{"formula": "BaRh₂In₅", "case": "(010)-oriented slab, roughly 8 angstroms thick, using the ordered phase's crystallographic axes, outermost indium atoms replaced by magnesium", "xc": "DFT-r2SCAN", "remark": "doubtful", "electronic density of states near the Fermi level (within about 0.2 eV) [states/eV per atom]": 0.606}
{"formula": "tetragonal TiV₂N", "sg": "#129", "case": "(100) slab, t_film = 4.5 Å", "xc": "DFT-HSE06", "electronic density of states near the Fermi level (within about 0.2 eV) [states/eV per atom]": 0.480}
{"formula": "orthorhombic ordered Zr₀.₅Ti₁.₅N", "sg": "#38", "case": "(010) slab, t_film = 13.9 Å", "xc": "MS1", "electronic density of states near the Fermi level (within about 0.2 eV) [states/eV per atom]": 0.648}
{"formula": "rhombohedral ZrPd₄Al₃", "sg": "#166", "case": "(101̄0) slab, t_film = 5.0 Å", "xc": "DFT-PBEsol", "electronic density of states near the Fermi level (within about 0.2 eV) [states/eV per atom]": 0.443}
{"formula": "tetragonal Ba₂MgAu", "sg": "#123", "case": "(110) slab, t_film = 11.4 Å", "xc": "DFT-PBEsol", "electronic density of states near the Fermi level (within about 0.2 eV) [states/eV per atom]": 0.985}
{"formula": "Rh", "case": "(0001) film, about 13 Å thick, with Pd for the outermost Rh", "xc": "DFT-r2SCAN", "electronic density of states near the Fermi level (within about 0.2 eV) [states/eV per atom]": 1.674}
{"formula": "tetragonal Ti₅Fe₄Ga", "sg": "#123", "xc": "r²SCAN+rVV10", "electronic density of states near the Fermi level (within about 0.2 eV) [states/eV per atom]": 0.447}
{"formula": "cubic ordered Ba₀.₅Sr₀.₂₅Ca₀.₂₅", "sg": "#216", "case": "(110) slab, t_film = 6.6 Å", "xc": "DFT-r2SCAN", "remark": "doubtful", "electronic density of states near the Fermi level (within about 0.2 eV) [states/eV per atom]": 1.388}